Calculated properties

Q: What does rev-vdW-DF2 give for AlHCl adsorbed on Al-terminated γ-TiAl(110) (remark: some starts fell apart, so it may be short-lived)?
A: The minimum Al(ads)-Al(surf) bond distance is 2.59 Å, the shortest Al–Ti bond length between adsorbate and surface is 2.61 Å, the shortest H–Al bond length between adsorbate and surface is 1.74 Å, the length of the Al–Cl bond in the adsorbed state is 2.14 Å and the length of the Al–H bond in the adsorbed state is 1.80 Å.

Task: estimate the rev-vdW-DF2 result for Al(C2H5)(hfac) adsorbed on Al-terminated θ-CuAl2(001) (hfac: hexafluoroacetylacetonate).
Answer: minimum Al(ads)-Al(surf) bond distance 2.67 Å, shortest O–Al bond length between adsorbate and surface 1.89 Å, shortest C–Al bond length between adsorbate and surface 2.23 Å, length of the Al–C bond in the adsorbed state 1.96 Å, r_max(C–C), adsorbate-internal bonds 1.54 Å and d_max(Al-O) within the adsorbate 1.88 Å

Task: estimate the rev-vdW-DF2 result for Al(MeCp)Cl adsorbed on Al/Sc-terminated Al3Sc(111).
Answer: minimum Al(ads)-Al(surf) bond distance 2.57 Å, shortest Al–Sc bond length between adsorbate and surface 2.98 Å, shortest C–Sc bond length between adsorbate and surface 2.79 Å, shortest Cl–Sc bond length between adsorbate and surface 2.68 Å, r_max(C–C), adsorbate-internal bonds 1.49 Å and length of the Al–C bond in the adsorbed state 2.05 Å

Q: What does rev-vdW-DF2 give for AlHBr adsorbate on Al3Ta(110), Al-terminated?
A: The minimum Al(ads)-Al(surf) bond distance is 2.62 Å, the shortest Al–Ta bond length between adsorbate and surface is 2.63 Å, the shortest H–Al bond length between adsorbate and surface is 1.79 Å, the length of the Al–Br bond in the adsorbed state is 2.29 Å and the length of the Al–H bond in the adsorbed state is 1.76 Å.

Task: estimate the rev-vdW-DF2 result for AlH2(N(CH3)2) on RuAl(100) terminated by aluminum.
Answer: minimum Al(ads)-Al(surf) bond distance 2.58 Å, shortest Al–Ru bond length between adsorbate and surface 2.62 Å, shortest N–Al bond length between adsorbate and surface 2.02 Å, shortest H–Al bond length between adsorbate and surface 1.77 Å, length of the Al–N bond in the adsorbed state 1.96 Å and length of the C–N bond in the adsorbed state 1.48 Å